Calculated properties

ordered SnSe0.5Te0.5, atomically thin sheet, +3% equibiaxial in-plane strain | HSE06@PBE | ionization potential: 4.7 eV
AuIn2Sn2Sb [R3m], +1.2% biaxial strain in the (0001) plane | TPSS | electronic density of states near the Fermi level (within about 0.2 eV): 0.429 states/eV per atom
ZnGeO2 [P4mm, tetragonal] | r²SCAN+rVV10 | theoretical Eg: 1.8 eV
HfSiO4 [Cmmm], +4.5% shear strain between [010] and [100] | SCAN | electron effective mass: 0.57 mₑ
MoIrSiGe [Pmm2, orthorhombic], at a pressure of 3 GPa | DFT-PBE | theoretical Eg: 0.0 eV
Sc3AlO6 [R3] | SevenNet-l3i5 (machine-learned potential) (remark: without LO-TO splitting) | highest-frequency Γ mode without LO–TO splitting: 645 cm⁻¹
Ge7Si [P3m1], +3% biaxial strain in the (0001) plane, other dimensions held | DFT-PBE | energy relative to the unstrained structure: 18.73 meV atom⁻¹ | average in-plane stress (tensile positive): 4.015 GPa
CoIr2Si6 [P-3m1] | PET-OMat-S (machine-learned potential) | Hill-averaged shear modulus GH: 44.64 GPa | E_Hill: 123.2 GPa | C11: 226.6 GPa | C12: 118.2 GPa | C13: 161.6 GPa | C33: 220.7 GPa
InSc3O6 [Cm] | LAK | electron effective mass: 0.63 mₑ
CoMgCr4O8 [F-43m] | PET-OMat-S (machine-learned potential) (remark: not the ground state) | polycrystalline longitudinal sound velocity: 7.768 km/s | polycrystalline transverse sound velocity: 4.204 km/s | θD from the mean sound velocity: 629.8 K
ordered CdSe0.25Te0.75 [P3m1, trigonal], (0001) plane strained biaxially by +1% | DFT-PBE | strain along the (0001) plane normal: -0.759 %
ordered Sn0.5Ge0.5Se0.75Te0.25 [Pm, monoclinic], uniaxial [010] strain of +1.6%, laterally clamped | HSE06@PBE | theoretical lowest direct bandgap: 0.934 eV